DFT results

ZnGaIO6 in P312, no. 149 / HSE / calculated minimum direct energy gap 2.09 eV / calculated band gap with SOC 1.66 eV
Cs2Hf2O5 in C2/m, no. 12 / r2SCAN+rVV10 / magnetization M 0.00 μ_B/atom
ferroelectric LiTaO3 in R3c, no. 161 / HSE / calculated band-gap energy 5.38 eV [lab value: band gap 4.7 eV]
Rh5Ge3 in R-3m / r²SCAN / compression modulus 196 GPa
Ti16Nb4N20H in P-4, no spin / r²SCAN / density 6.00 g/cm3 / cohesive energy E_c 6.52 eV atom⁻¹ / Fermi-level density of states 0.407 per eV per atom
TcSi15N32 in R-3, no. 148 / r²SCAN / modulus of rigidity 339 GPa / modulus of elasticity 765 GPa
(001) Mg3Pt6HgGa2 surface in I4/mmm, no. 139 / RPBE / RPBE ΔE_ads(*Cl) -0.14 eV
Hf2Bi in C2/m, neutral Hf vacancy / r²SCAN / ΔM_tot per vacancy 0.00 μB
YHf2N2 in Immm / a learned potential, on a structure that the potential relaxed and DFT didn't / mean atomic volume of the structure optimised with a machine-learned potential and not with DFT 15.25 Å³/atom / formation energy from a machine-learning potential on its own relaxed structure without DFT relaxation -1.530 eV atom⁻¹ / ΔE_MLIP vs. competing phases (MLIP-relaxed, not DFT-relaxed) 55 meV atom⁻¹
Li2MgO2 in P-3m1, no. 164 / r²SCAN / magnetization M 0.00 μ_B/atom
LaSc3Ge2 in P4/nmm, no. 129 / r²SCAN / density 4.95 g/cm3 / energy above the convex hull of competing phases 49 meV atom⁻¹ / cohesive energy E_c 4.74 eV atom⁻¹ / Fermi-level density of states 0.54 per eV per atom
nickelphosphide (Ni3P) / r²SCAN / compression modulus 221 GPa [lab value: bulk modulus 195 GPa (schreibersite, 298 K, isothermal, 3rd-order Birch-Murnaghan fit, powder and single-crystal data combined, synchrotron XRD compression)]
Na4W5S20 in P1 / r2SCAN+rVV10 / volume 22.1 Å³/atom
ordered In0.2Al0.8N in I-4, no. 82 / r²SCAN / density 4.31 g/cm3 / energy above the convex hull of competing phases 43 meV atom⁻¹ / cohesive energy E_c 5.35 eV atom⁻¹
PdPt2As in Cmcm, no. 63 / r²SCAN / compression modulus 184 GPa
Ba2HfS5 in P2, no. 3 / HSE / calculated minimum direct energy gap 1.10 eV